Within rev-vdW-DF2, the band of the bend of NH bonded to Hf and N (mixed with the Hf-N stretch of NH bonded to Hf and N; the lower in wavenumber of 2 such; one mode per cell) at the reacting site after the step O-HfCl3* + N2H4 → O-HfCl2(NHNH2)* + HCl (earlier: HfCl4 binds at O-H and loses Cl as HCl) on α-cristobalite SiO2(101) surface with 4.9 single silanol groups per nm² (in-plane cell area of 1.6 nm²) (remark: such values missed their lab check in r2SCAN+rVV10; the product may have lower forms; less sure, as it couples to atoms that were held) is found to have a harmonic wavenumber of 476 cm-1.
gaseous CF3SO3H (name: trifluoromethanesulfonic acid) was studied in PBE0-D3(BJ)//ωB97X-D3(BJ) (remark: not checked against measurements), where its adiabatic electron affinity (the anion is in loosely held pieces) equals 1.80 eV and its anion vertical detachment energy (the anion is in loosely held pieces) equals 5.26 eV.